DFT results

In₃VF₆ (Pnnm) | r2SCAN+U | nearest neighbours (V–F) 1.92 Å | nearest neighbours (In–F) 2.27 Å
RbCuCrCl₆ (C2) | r2SCAN+U+rVV10 | nearest neighbours (Cu–Cl) 2.30 Å | nearest neighbours (Cr–Cl) 2.31 Å | nearest neighbours (Rb–Cl) 3.22 Å
Ba4Nd2Cd3Se10 (Cmc21) | r2SCAN+rVV10 | nearest neighbours (Cd–Se) 2.54 Å | nearest neighbours (Nd–Se) 2.94 Å | nearest neighbours (Ba–Se) 3.23 Å
Zr10Ge7 (P-31m) | r²SCAN | nearest neighbours (Zr–Ge) 2.62 Å | nearest neighbours (Zr–Zr) 2.86 Å
Sc₆IrGa₃ (P2₁/m) | r²SCAN | nearest neighbours (Sc–Ir) 2.68 Å | nearest neighbours (Sc–Ga) 2.77 Å
CaSc3Cu8 (P3m1) | r²SCAN | nearest neighbours (Cu–Cu) 2.48 Å | nearest neighbours (Sc–Cu) 2.82 Å | nearest neighbours (Ca–Cu) 2.97 Å
NaGaSiO₄ (P6₃) | r²SCAN | nearest neighbours (Si–O) 1.63 Å | nearest neighbours (Ga–O) 1.83 Å | nearest neighbours (Na–O) 2.30 Å
Sr₅Si₃ (I4/mcm) | r²SCAN | nearest neighbours (Si–Si) 2.45 Å | nearest neighbours (Sr–Si) 3.27 Å
rock-salt LiH | r²SCAN | nearest neighbours (Li–H) 2.00 Å
Cs₂NpS₂Cl₂ (I4/mmm) | r2SCAN+rVV10 | nearest neighbours (Np–S) 2.63 Å | nearest neighbours (Np–Cl) 2.73 Å | nearest neighbours (Cs–Cl) 3.48 Å
K₂Si₂O₅ (Cc) | r²SCAN | nearest neighbours (Si–O) 1.56 Å | nearest neighbours (K–O) 2.58 Å
Ag₂MgSnTe₄ (I4̄) | r2SCAN+rVV10 | nearest neighbours (Ag–Te) 2.77 Å | nearest neighbours (Mg–Te) 2.78 Å | nearest neighbours (Sn–Te) 2.78 Å
Mn₂O(PO₄)₂ (Pnma) | r2SCAN+U | nearest neighbours (P–O) 1.49 Å | nearest neighbours (Mn–O) 1.84 Å
Rb2HgO2 (I4/mmm) | r²SCAN | nearest neighbours (Hg–O) 1.97 Å | nearest neighbours (Rb–O) 2.77 Å
KLaFe(CN)6 (P-31c) | r²SCAN | nearest neighbours (C–N) 1.17 Å | nearest neighbours (Fe–C) 1.87 Å | nearest neighbours (La–N) 2.52 Å | nearest neighbours (K–N) 2.88 Å
Lu4Hf3O12 (P-1) | r²SCAN | nearest neighbours (Hf–O) 2.05 Å | nearest neighbours (Lu–O) 2.14 Å
C₁₅H₁₆IN₃O₅ (P1̄) | r2SCAN+rVV10 | nearest neighbours (C–I) 2.17 Å
AgAu₃Zn₅ (P6₃/mcm) | r²SCAN | nearest neighbours (Au–Zn) 2.55 Å | nearest neighbours (Ag–Ag) 2.71 Å | nearest neighbours (Zn–Zn) 2.71 Å
CaLaAu₂ (Amm2) | r²SCAN | nearest neighbours (Au–Au) 3.03 Å | nearest neighbours (Ca–Au) 3.09 Å | nearest neighbours (La–Au) 3.11 Å
PbHgS₂ (R3̄m) | r2SCAN+rVV10 | nearest neighbours (Hg–S) 2.30 Å | nearest neighbours (Pb–S) 2.95 Å
Mg₄IrZn (I4/mcm) | r²SCAN | nearest neighbours (Mg–Ir) 2.69 Å | nearest neighbours (Ir–Zn) 2.74 Å
FePt₃Sb₈ (P2/m) | r²SCAN | nearest neighbours (Fe–Sb) 2.53 Å | nearest neighbours (Pt–Sb) 2.65 Å
Rh₂Sn₃ (P6₃/mmc) | r²SCAN | nearest neighbours (Rh–Sn) 2.64 Å
CaAu₄Zn₂ (I4/mmm) | r²SCAN | nearest neighbours (Zn–Zn) 2.65 Å | nearest neighbours (Au–Au) 2.78 Å | nearest neighbours (Ca–Au) 2.94 Å